crystal & space group & theory & result \\
\hline
Y$_{2}$LaO$_{3}$Br$_{3}$ & C2/m & r²SCAN & mass per unit volume 5.11 g cm⁻³; decomposition energy (negative if stable) 12 meV/atom; atomization energy per atom 5.98 eV atom⁻¹ \\
Sn$_{4}$Sc$_{4}$Ba$_{3}$ & I4/mmm & r²SCAN & mass per unit volume 4.88 g cm⁻³; decomposition energy (negative if stable) 55 meV/atom; atomization energy per atom 3.91 eV atom⁻¹; DOS(E$_{F}$) 0.37 per eV per atom \\